Calculated properties

matlockite-type BaIF in P4/nmm by r²SCAN+rVV10 => rms vibrational amplitude of barium in the c direction at 298 K 0.125 Å, √⟨u_⊥c²⟩ of Ba at 298 K 0.098 Å, rms vibrational amplitude of iodine in the c direction at 298 K 0.127 Å, √⟨u_⊥c²⟩ of I at 298 K 0.118 Å, rms vibrational amplitude of fluorine in the c direction at 298 K 0.125 Å, √⟨u_⊥c²⟩ of F at 298 K 0.119 Å
lanthanum scandium selenide (LaScSe₃) in Pnma, orthorhombic by r²SCAN+rVV10 => rms displacement of La along the a axis at 298 K 0.110 Å, u_rms(La) along b at 298 K 0.078 Å, rms vibrational amplitude of lanthanum in the c direction at 298 K 0.094 Å, rms displacement of Sc along the a axis at 298 K 0.095 Å, u_rms(Sc) along b at 298 K 0.089 Å, rms vibrational amplitude of scandium in the c direction at 298 K 0.087 Å
RbOH·H₂O in Cmc2₁, orthorhombic by r²SCAN => rms displacement of Rb along the a axis at 298 K 0.154 Å, u_rms(Rb) along b at 298 K 0.159 Å, rms vibrational amplitude of rubidium in the c direction at 298 K 0.150 Å, rms displacement of O along the a axis at 298 K 0.156 Å, u_rms(O) along b at 298 K 0.176 Å, rms vibrational amplitude of oxygen in the c direction at 298 K 0.180 Å
AsCa₄OP in I4mm, tetragonal by r²SCAN => rms vibrational amplitude of oxygen in the c direction at 298 K 0.152 Å, √⟨u_⊥c²⟩ of O at 298 K 0.071 Å
CrO₈Sc₂Te in Cmmm, orthorhombic by r²SCAN => rms displacement of Sc along the a axis at 298 K 0.067 Å, u_rms(Sc) along b at 298 K 0.071 Å, rms vibrational amplitude of scandium in the c direction at 298 K 0.055 Å, rms displacement of Cr along the a axis at 298 K 0.053 Å, u_rms(Cr) along b at 298 K 0.065 Å, rms vibrational amplitude of chromium in the c direction at 298 K 0.055 Å
barium chromium oxide (BaCr₂O₄) in Pmmn, orthorhombic by r²SCAN+U => rms displacement of Ba along the a axis at 298 K 0.099 Å, u_rms(Ba) along b at 298 K 0.070 Å, rms vibrational amplitude of barium in the c direction at 298 K 0.091 Å, rms displacement of Cr along the a axis at 298 K 0.060 Å, u_rms(Cr) along b at 298 K 0.066 Å, rms vibrational amplitude of chromium in the c direction at 298 K 0.056 Å
Ba₂CuFO₂ in R-3m, rhombohedral by r²SCAN => rms vibrational amplitude of barium in the c direction at 298 K 0.151 Å, √⟨u_⊥c²⟩ of Ba at 298 K 0.111 Å, rms vibrational amplitude of copper in the c direction at 298 K 0.152 Å, √⟨u_⊥c²⟩ of Cu at 298 K 0.130 Å, rms vibrational amplitude of oxygen in the c direction at 298 K 0.160 Å, √⟨u_⊥c²⟩ of O at 298 K 0.126 Å
CaSn4Te5 in Immm by r²SCAN+rVV10 => rms displacement of Te along the a axis at 298 K 0.101 Å, u_rms(Te) along b at 298 K 0.109 Å, rms vibrational amplitude of tellurium in the c direction at 298 K 0.103 Å
thulium oxysulfide in P-3m1, trigonal by r²SCAN => rms vibrational amplitude of thulium in the c direction at 298 K 0.061 Å, √⟨u_⊥c²⟩ of Tm at 298 K 0.060 Å, rms vibrational amplitude of oxygen in the c direction at 298 K 0.069 Å, √⟨u_⊥c²⟩ of O at 298 K 0.071 Å, rms vibrational amplitude of sulfur in the c direction at 298 K 0.067 Å, √⟨u_⊥c²⟩ of S at 298 K 0.073 Å
Ba₂CoLa₂O₁₂Te₂ in R-3, rhombohedral by r²SCAN+U => rms vibrational amplitude of barium in the c direction at 298 K 0.095 Å, √⟨u_⊥c²⟩ of Ba at 298 K 0.085 Å, rms vibrational amplitude of lanthanum in the c direction at 298 K 0.072 Å, √⟨u_⊥c²⟩ of La at 298 K 0.073 Å, rms vibrational amplitude of cobalt in the c direction at 298 K 0.077 Å, √⟨u_⊥c²⟩ of Co at 298 K 0.068 Å
Cu₃Se₂TaTe₂ in Cmm2, orthorhombic by r²SCAN+rVV10 => rms displacement of Te along the a axis at 298 K 0.091 Å, u_rms(Te) along b at 298 K 0.107 Å, rms vibrational amplitude of tellurium in the c direction at 298 K 0.103 Å, rms displacement of Se along the a axis at 298 K 0.105 Å, u_rms(Se) along b at 298 K 0.097 Å, rms vibrational amplitude of selenium in the c direction at 298 K 0.101 Å
C₅N₃Zr₈ in R-3m, rhombohedral by r²SCAN => rms vibrational amplitude of zirconium in the c direction at 298 K 0.051 Å, √⟨u_⊥c²⟩ of Zr at 298 K 0.052 Å, rms vibrational amplitude of carbon in the c direction at 298 K 0.060 Å, √⟨u_⊥c²⟩ of C at 298 K 0.060 Å, rms vibrational amplitude of nitrogen in the c direction at 298 K 0.062 Å, √⟨u_⊥c²⟩ of N at 298 K 0.063 Å
marinite lithium manganese sulfate by r²SCAN+U => rms displacement of S along the a axis at 298 K 0.084 Å, u_rms(S) along b at 298 K 0.084 Å, rms vibrational amplitude of sulfur in the c direction at 298 K 0.090 Å, rms displacement of O along the a axis at 298 K 0.117 Å, u_rms(O) along b at 298 K 0.110 Å, rms vibrational amplitude of oxygen in the c direction at 298 K 0.117 Å
intermetallic Ti₂Rh in I4/mmm, tetragonal by r²SCAN => rms vibrational amplitude of titanium in the c direction at 298 K 0.064 Å, √⟨u_⊥c²⟩ of Ti at 298 K 0.061 Å, rms vibrational amplitude of rhodium in the c direction at 298 K 0.065 Å, √⟨u_⊥c²⟩ of Rh at 298 K 0.063 Å
F₆H₆O₂Zr in C2/c, monoclinic by r²SCAN+rVV10 => rms displacement of Zr along the a axis at 298 K 0.103 Å, u_rms(Zr) along b at 298 K 0.087 Å, rms vibrational amplitude of zirconium in the c direction at 298 K 0.082 Å, rms displacement of O along the a axis at 298 K 0.133 Å, u_rms(O) along b at 298 K 0.117 Å, rms vibrational amplitude of oxygen in the c direction at 298 K 0.156 Å
K2SnO2 in P212121 by r²SCAN => rms displacement of O along the a axis at 298 K 0.126 Å, u_rms(O) along b at 298 K 0.114 Å, rms vibrational amplitude of oxygen in the c direction at 298 K 0.139 Å
AsGaSeSi in P3m1, trigonal by r²SCAN+rVV10 => rms vibrational amplitude of selenium in the c direction at 298 K 0.125 Å, √⟨u_⊥c²⟩ of Se at 298 K 0.094 Å
terbium tantalate in P2/c, monoclinic by r²SCAN => rms displacement of Tb along the a axis at 298 K 0.060 Å, u_rms(Tb) along b at 298 K 0.062 Å, rms vibrational amplitude of terbium in the c direction at 298 K 0.061 Å, rms displacement of Ta along the a axis at 298 K 0.056 Å, u_rms(Ta) along b at 298 K 0.058 Å, rms vibrational amplitude of tantalum in the c direction at 298 K 0.052 Å
IrSeSi in P2₁/c, monoclinic by r²SCAN => rms displacement of Ir along the a axis at 298 K 0.054 Å, u_rms(Ir) along b at 298 K 0.051 Å, rms vibrational amplitude of iridium in the c direction at 298 K 0.053 Å, rms displacement of Si along the a axis at 298 K 0.064 Å, u_rms(Si) along b at 298 K 0.062 Å, rms vibrational amplitude of silicon in the c direction at 298 K 0.062 Å
BLa₃S₆ in Cmc2₁, orthorhombic by r²SCAN => rms displacement of La along the a axis at 298 K 0.094 Å, u_rms(La) along b at 298 K 0.098 Å, rms vibrational amplitude of lanthanum in the c direction at 298 K 0.097 Å, rms displacement of B along the a axis at 298 K 0.098 Å, u_rms(B) along b at 298 K 0.093 Å, rms vibrational amplitude of boron in the c direction at 298 K 0.093 Å
Ca5Al2Si2N8 in Pbcn by r²SCAN => rms displacement of Si along the a axis at 298 K 0.057 Å, u_rms(Si) along b at 298 K 0.059 Å, rms vibrational amplitude of silicon in the c direction at 298 K 0.054 Å, rms displacement of N along the a axis at 298 K 0.076 Å, u_rms(N) along b at 298 K 0.075 Å, rms vibrational amplitude of nitrogen in the c direction at 298 K 0.074 Å
BaTm2Se4 in Pnma by r²SCAN+rVV10 => rms displacement of Se along the a axis at 298 K 0.092 Å, u_rms(Se) along b at 298 K 0.086 Å, rms vibrational amplitude of selenium in the c direction at 298 K 0.093 Å
AgIn4AlTe8 in P-42m by r²SCAN+rVV10 => rms vibrational amplitude of tellurium in the c direction at 298 K 0.124 Å, √⟨u_⊥c²⟩ of Te at 298 K 0.132 Å
strontium silver vanadium oxide (SrAg₂V₄O₁₂) in P4/nbm, tetragonal by r²SCAN => rms vibrational amplitude of silver in the c direction at 298 K 0.119 Å, √⟨u_⊥c²⟩ of Ag at 298 K 0.130 Å, rms vibrational amplitude of strontium in the c direction at 298 K 0.099 Å, √⟨u_⊥c²⟩ of Sr at 298 K 0.091 Å, rms vibrational amplitude of vanadium in the c direction at 298 K 0.094 Å, √⟨u_⊥c²⟩ of V at 298 K 0.091 Å
BaFe₂O₈P₂ in P1, triclinic by r²SCAN+U => rms displacement of P along the a axis at 298 K 0.067 Å, u_rms(P) along b at 298 K 0.067 Å, rms vibrational amplitude of phosphorus in the c direction at 298 K 0.078 Å, rms displacement of O along the a axis at 298 K 0.087 Å, u_rms(O) along b at 298 K 0.087 Å, rms vibrational amplitude of oxygen in the c direction at 298 K 0.099 Å
barium copper platinum oxide (Ba₃CuPtO₆) in C2/c, monoclinic by r²SCAN => rms displacement of Ba along the a axis at 298 K 0.082 Å, u_rms(Ba) along b at 298 K 0.084 Å, rms vibrational amplitude of barium in the c direction at 298 K 0.079 Å, rms displacement of Cu along the a axis at 298 K 0.073 Å, u_rms(Cu) along b at 298 K 0.090 Å, rms vibrational amplitude of copper in the c direction at 298 K 0.072 Å
nickel hafnium tin oxide (Ni₂HfSnO₆) in R3, rhombohedral by r²SCAN+U => rms vibrational amplitude of nickel in the c direction at 298 K 0.068 Å, √⟨u_⊥c²⟩ of Ni at 298 K 0.064 Å, rms vibrational amplitude of hafnium in the c direction at 298 K 0.057 Å, √⟨u_⊥c²⟩ of Hf at 298 K 0.057 Å, rms vibrational amplitude of tin in the c direction at 298 K 0.057 Å, √⟨u_⊥c²⟩ of Sn at 298 K 0.054 Å
manganese indium hafnium sulfide (MnInHfS₃) in Cmcm, orthorhombic by r²SCAN => rms displacement of Mn along the a axis at 298 K 0.121 Å, u_rms(Mn) along b at 298 K 0.136 Å, rms vibrational amplitude of manganese in the c direction at 298 K 0.086 Å, rms displacement of In along the a axis at 298 K 0.185 Å, u_rms(In) along b at 298 K 0.140 Å, rms vibrational amplitude of indium in the c direction at 298 K 0.208 Å
CoGa3 in P42/mnm by r²SCAN => rms vibrational amplitude of cobalt in the c direction at 298 K 0.072 Å, √⟨u_⊥c²⟩ of Co at 298 K 0.064 Å, rms vibrational amplitude of gallium in the c direction at 298 K 0.122 Å, √⟨u_⊥c²⟩ of Ga at 298 K 0.107 Å
Mg2FeNbO6 in R3 by r²SCAN+U => rms vibrational amplitude of oxygen in the c direction at 298 K 0.076 Å, √⟨u_⊥c²⟩ of O at 298 K 0.071 Å
MnPSe4 in C2/m by r²SCAN+rVV10 => rms displacement of Se along the a axis at 298 K 0.104 Å, u_rms(Se) along b at 298 K 0.088 Å, rms vibrational amplitude of selenium in the c direction at 298 K 0.092 Å
ordered Sr₀.₈Ca₀.₂S in I4/mmm, tetragonal by r²SCAN+rVV10 => rms vibrational amplitude of strontium in the c direction at 298 K 0.089 Å, √⟨u_⊥c²⟩ of Sr at 298 K 0.086 Å, rms vibrational amplitude of calcium in the c direction at 298 K 0.090 Å, √⟨u_⊥c²⟩ of Ca at 298 K 0.105 Å, rms vibrational amplitude of sulfur in the c direction at 298 K 0.090 Å, √⟨u_⊥c²⟩ of S at 298 K 0.091 Å